First-principles data

Task: estimate the r2SCAN+rVV10 result for the reaction La-O + CH3OH → La-OCH3 + H-O of one molecule with one La-O bond in vitreous La₂O₃ (product, typical 2.41 Å bond, attacked La [6 O], leaving O [4 La, 95°, 98° and 110° to the bond]) (remark: a learned potential made the glass; other bonds change too; the molecule falls apart with no barrier; the attacked bond doesn't fully break; the search may have missed a lower form).
Answer: distance from the attacked La to the leaving O 2.65 Å, distance from the attacked La to the molecule's O 2.65 Å, distance from the molecule's O to the transferred H 1.54 Å and distance from the leaving O to the transferred H 1.01 Å